Simulation summary

compound, system, method, remark, C_Q(¹⁷O) [MHz]
"a-InGaZnO₄ (low density, 4.75 g/cc)", "O atom (bonded to 2 In and 1 Ga; 1.91 Å from the defect) at interstitial H (charge -1; as a hydroxyl; nearest metals Ga at 2.3 Å, Zn at 2.4 Å, In at 2.6 Å, Zn at 2.9 Å and In at 3.0 Å)", HSE06 on r²SCAN geometries, "such values missed their lab check; a learned potential made the glass; metals trap two of the electrons, and in HSE06 such forms are almost never as stable as charge +1", 4.88